DFT results

gas-phase ion-pair formation e⁻ + SiF3(OMe) → SiF3⁻ + OCH3⁺ (rearranged) + e⁻ by r2SCAN-D4//ωB97X-D3(BJ) (remark: not checked against measurements) -> thermochemical threshold energy at 0 K 10.33 eV
the gas-phase dissociative ionization e⁻ + MoMeCl4 → MoMeCl3⁺ + Cl + 2 e⁻ by ωB97M-V//ωB97X-D3(BJ) (remark: not checked against measurements) -> thermochemical threshold energy at 0 K 10.53 eV
reaction Ni(CO)2(thf)(g) + e⁻ → Ni(CO)2⁻(g) + THF(g), thf: tetrahydrofuran by ωB97M-V//ωB97X-D3(BJ) (remark: not checked against measurements; the double hybrid and the other functionals disagree) -> thermochemical threshold energy at 0 K 0.26 eV
dissociative electron ionisation of an isolated ZrF2(OH)2 molecule into ZrF2(OH)⁺, neutral OH and 2 outgoing electrons by r2SCAN-D4//ωB97X-D3(BJ) (remark: not checked against measurements) -> thermochemical threshold energy at 0 K 12.65 eV
electron-impact dissociative attachment of ZrOBr gas forming ZrBr and O⁻ by r2SCAN-D4//ωB97X-D3(BJ) (remark: not checked against measurements; a ground state's spin is unsure) -> thermochemical threshold energy at 0 K 6.33 eV
gas-phase dissociative electron attachment e⁻ + Al(SiMe3)Cl2 → AlCl2⁻ + SiMe3 by CCSD(T)//ωB97X-D3(BJ) (remark: not checked against measurements) -> thermochemical threshold energy at 0 K 0.78 eV
electron-impact dissociative attachment of CoOI gas forming CoI and O⁻ by r2SCAN-D4//ωB97X-D3(BJ) (remark: not checked against measurements) -> thermochemical threshold energy at 0 K 3.24 eV
gas-phase ion-pair formation e⁻ + SnMe3(dmae) → SnMe2(dmae)⁺ + CH3⁻ + e⁻, dmae: 2-dimethylaminoethoxo by r2SCAN-D4//ωB97X-D3(BJ) (remark: not checked against measurements) -> thermochemical threshold energy at 0 K 7.67 eV
the gas-phase dissociative electron attachment e⁻ + MnOF → MnO⁻ + F by B2GP-PLYP-D3(BJ)//ωB97X-D3(BJ) (remark: not checked against measurements; spin-contaminated) -> thermochemical threshold energy at 0 K 3.51 eV
gas-phase ion-pair formation e⁻ + GaMe2(NC4H8) → GaMe2⁻ + NC4H8⁺ (rearranged) + e⁻, ligand: pyrrolidino by ωB97M-V//ωB97X-D3(BJ) (remark: not checked against measurements) -> thermochemical threshold energy at 0 K 7.56 eV
gas-phase dissociative electron attachment e⁻ + GeMe3(NCO) → GeMe2(NCO) + CH3⁻ by r2SCAN-D4//ωB97X-D3(BJ) (remark: not checked against measurements) -> thermochemical threshold energy at 0 K 3.26 eV
gas-phase dissociative electron attachment e⁻ + Sb(NMe2)2 → Sb(NMe2) + NMe2⁻ by CCSD(T)//ωB97X-D3(BJ) (remark: not checked against measurements; a ground state's spin is unsure) -> thermochemical threshold energy at 0 K 1.60 eV
dissociative electron ionisation of an isolated TaCl4(NH2) molecule giving neutral TaCl3(NH2), Cl⁺ and 2 outgoing electrons by PBE0-D3(BJ)//ωB97X-D3(BJ) (remark: not checked against measurements) -> thermochemical threshold energy at 0 K 16.88 eV
electron-impact dissociative attachment of CoFCl gas forming CoF and Cl⁻ by CCSD(T)//ωB97X-D3(BJ) (remark: not checked against measurements; a ground state's spin is unsure) -> thermochemical threshold energy at 0 K 0.92 eV
the gas-phase dissociative ionization e⁻ + Mn(OAc)2 → Mn(OAc) + OAc⁺ (rearranged) + 2 e⁻ by PBE0-D3(BJ)//ωB97X-D3(BJ) (remark: not checked against measurements) -> thermochemical threshold energy at 0 K 12.48 eV
gas-phase dissociative electron attachment e⁻ + TiCl4(OMe2) → TiCl3(OMe2) + Cl⁻ by PBE0-D3(BJ)//ωB97X-D3(BJ) (remark: not checked against measurements) -> thermochemical threshold energy at 0 K -0.48 eV
gas-phase dissociative ionization e⁻ + SnMeBr3 → SnBr3 + CH3⁺ + 2 e⁻ by r2SCAN-D4//ωB97X-D3(BJ) (remark: not checked against measurements) -> thermochemical threshold energy at 0 K 12.62 eV
gas-phase ion-pair dissociation e⁻ + SnCl2(C2H4) → SnCl(C2H4)⁺ + Cl⁻ + e⁻ by ωB97M-V//ωB97X-D3(BJ) (remark: not checked against measurements) -> thermochemical threshold energy at 0 K 6.93 eV
Mg(NH2)⁺ + H + 2e⁻ channel in electron ionization of gaseous MgH(NH2) by r2SCAN-D4//ωB97X-D3(BJ) (remark: not checked against measurements) -> thermochemical threshold energy at 0 K 10.03 eV
the gas-phase dissociative electron attachment e⁻ + GeMeI3 → GeI3 + CH3⁻ by r2SCAN-D4//ωB97X-D3(BJ) (remark: not checked against measurements) -> thermochemical threshold energy at 0 K 2.78 eV
the gas-phase dissociative ionization e⁻ + TaMe3 → TaMe2 + CH3⁺ + 2 e⁻ by PBE0-D3(BJ)//ωB97X-D3(BJ) (remark: not checked against measurements; a ground state's spin is unsure) -> thermochemical threshold energy at 0 K 13.10 eV
CFClI⁺ + H + 2e⁻ channel in electron ionization of gaseous CHFClI by r2SCAN-D4//ωB97X-D3(BJ) -> thermochemical threshold energy at 0 K 11.73 eV
gas-phase dissociative electron attachment e⁻ + GeCl3(OEt) → GeCl3⁻ + OEt by r2SCAN-D4//ωB97X-D3(BJ) (remark: not checked against measurements; a structure keeps a stray imaginary mode) -> thermochemical threshold energy at 0 K -0.36 eV
gas-phase dissociative ionization e⁻ + AlMe(PH3) → AlMe + PH3⁺ + 2 e⁻ by CCSD(T)//ωB97X-D3(BJ) (remark: not checked against measurements) -> thermochemical threshold energy at 0 K 9.90 eV
gas-phase dissociative electron attachment e⁻ + Mg(OH)(OiPr) → Mg(OiPr)⁻ + OH by PBE0-D3(BJ)//ωB97X-D3(BJ) (remark: not checked against measurements) -> thermochemical threshold energy at 0 K 3.16 eV
the gas-phase ion-pair formation e⁻ + Si(O)HBr → SiOBr⁺ + H⁻ + e⁻ by CCSD(T)//ωB97X-D3(BJ) (remark: not checked against measurements) -> thermochemical threshold energy at 0 K 11.78 eV
the gas-phase dissociative ionization e⁻ + GaHMe2 → GaMe2 + H⁺ + 2 e⁻ by CCSD(T)//ωB97X-D3(BJ) (remark: not checked against measurements) -> thermochemical threshold energy at 0 K 17.06 eV
the gas-phase dissociative electron attachment e⁻ + ZrCl3(dmp) → ZrCl3⁻ + dmp, dmp: 3-dimethylaminopropyl by PBE0-D3(BJ)//ωB97X-D3(BJ) (remark: not checked against measurements; a ground state's spin is unsure) -> thermochemical threshold energy at 0 K 2.35 eV
gas-phase dissociative electron attachment e⁻ + SiCpH → SiCp + H⁻ by r2SCAN-D4//ωB97X-D3(BJ) (remark: not checked against measurements) -> thermochemical threshold energy at 0 K 2.29 eV
gas-phase negative ion formation via e⁻ + InH2Cl → InH2⁻ + Cl by B2GP-PLYP-D3(BJ)//ωB97X-D3(BJ) (remark: not checked against measurements) -> thermochemical threshold energy at 0 K 2.85 eV
gas-phase ion-pair process e⁻ + CH3CHFCH3 → CH3CHF⁺ + CH3⁻ + e⁻, parent molecule: 2-fluoropropane by B2GP-PLYP-D3(BJ)//ωB97X-D3(BJ) (remark: not checked against measurements) -> thermochemical threshold energy at 0 K 11.70 eV
dissociative electron ionisation of an isolated GeCl2(OH)2 molecule giving neutral GeCl(OH)2, Cl⁺ and 2 outgoing electrons by ωB97M-V//ωB97X-D3(BJ) (remark: not checked against measurements) -> thermochemical threshold energy at 0 K 16.95 eV